DFT results

Formula, Space group, System, Method, Result, experiment
BeSbF5, P1, -, r²SCAN+rVV10, density 3.85 g/cm³; energy above competing phases 23 meV/atom; cohesive energy 4.51 eV/atom, -
Sr2FeRuO6, P4/mbm, -, r²SCAN, density 5.99 g/cm³; energy above competing phases 26 meV/atom; cohesive energy 5.36 eV/atom; states at Fermi level 0.16 per eV per atom, -
LiCrTiO4, "Pmc21, orthorhombic", -, r²SCAN+U, density 4.06 g/cm³; energy above competing phases 14 meV/atom, -
TmFe2Si2, I4/mmm, -, GGA-PBE, density 7.64 g/cm³; energy above competing phases -57 meV/atom; states at Fermi level 0.90 per eV per atom, -
Th5O8Se2, "I4/mmm, tetragonal", -, r²SCAN, density 9.72 g/cm³; energy above competing phases 3 meV/atom; cohesive energy 7.64 eV/atom, -
Y2NiAl4Ge2, "I4/mmm, tetragonal", -, r²SCAN, density 4.93 g/cm³; energy above competing phases -24 meV/atom; cohesive energy 4.58 eV/atom; states at Fermi level 0.33 per eV per atom, -
ThCo11, I41/amd, -, r²SCAN, density 9.73 g/cm³; energy above competing phases -23 meV/atom; cohesive energy 4.90 eV/atom; states at Fermi level 0.55 per eV per atom, -
Rb2AgIrBr6, Fm-3m, -, r²SCAN, density 5.26 g/cm³; energy above competing phases 31 meV/atom; cohesive energy 2.98 eV/atom, -
ThOsI, "P4/nmm, tetragonal", -, r²SCAN+rVV10, density 10.42 g/cm³; energy above competing phases 291 meV/atom; cohesive energy 6.05 eV/atom; states at Fermi level 0.52 per eV per atom, -
beta-FeB, "Pnma, orthorhombic", -, r²SCAN, density 6.79 g/cm³; states at Fermi level 0.53 per eV per atom, density 6.75 g/cm³
SrCu2ZnO4, P4/mmm, -, r²SCAN, density 5.31 g/cm³; cohesive energy 4.26 eV/atom; states at Fermi level 0.038 per eV per atom, -
TmMgSn, I4/mmm, -, r²SCAN, density 7.01 g/cm³; energy above competing phases -71 meV/atom; states at Fermi level 0.30 per eV per atom, -
AlSiCN, P3m1, -, r²SCAN, density 3.24 g/cm³; energy above competing phases 38 meV/atom; cohesive energy 6.09 eV/atom, -
Ba4CrF10, "P-1, triclinic", -, r²SCAN+U, density 5.04 g/cm³, -
Bi2InGaO6, Pm, -, r²SCAN+rVV10, density 8.13 g/cm³; energy above competing phases 51 meV/atom; cohesive energy 4.39 eV/atom, -
TlBiSBr2, "P21/m, monoclinic", -, rev-vdW-DF2, density 6.25 g/cm³; energy above competing phases 41 meV/atom, -
Cs2HgF4, I4/mmm, -, r²SCAN, density 5.74 g/cm³; energy above competing phases -21 meV/atom, -
Ta2Fe, I4/mcm, no spin, r²SCAN, density 14.96 g/cm³; cohesive energy 6.82 eV/atom; states at Fermi level 0.81 per eV per atom, -
GdPdSn, Pnma, -, GGA-PBE, density 9.25 g/cm³; energy above competing phases 13 meV/atom; cohesive energy 4.43 eV/atom; states at Fermi level 0.61 per eV per atom, -
YbPSO7, P1, -, r²SCAN, density 3.70 g/cm³; energy above competing phases 54 meV/atom; cohesive energy 5.14 eV/atom, -
Zn2AsI, "I-42d, tetragonal", -, r²SCAN+rVV10, density 5.16 g/cm³; energy above competing phases 3 meV/atom; cohesive energy 2.35 eV/atom, -
ArCaSiF6, "F-43m, cubic", -, GGA-PBE, density 2.71 g/cm³; energy above competing phases 102 meV/atom; cohesive energy 4.49 eV/atom, -
Sr3CoMnO7, "I4mm, tetragonal", -, r²SCAN, density 5.56 g/cm³; energy above competing phases 53 meV/atom; cohesive energy 5.18 eV/atom; states at Fermi level 0.33 per eV per atom, -
Hf9Ni4Ge, "P63/mmc, hexagonal", -, r²SCAN, density 12.51 g/cm³; energy above competing phases 226 meV/atom; cohesive energy 5.91 eV/atom; states at Fermi level 1.20 per eV per atom, -